Simulation summary

We ran r2SCAN on V solute at the (10-12)[1-210] symmetrical tilt grain boundary in hcp Ru (solute on the Ru site 3.4 Å away from the interface plane, boundary area of 0.69 nm² per solute atom) (remark: this method missed its lab check) and found that its segregation energy from a substitutional site in bulk Ru (negative if bound) is -0.08 eV.